DFT results

Compound  Symmetry  Functional  Lowest Γ-point phonon frequency excluding acoustic modes (imaginary reported as negative) [cm-1]
Sc2TiZn6  P6/mmm  PBEsol  98.81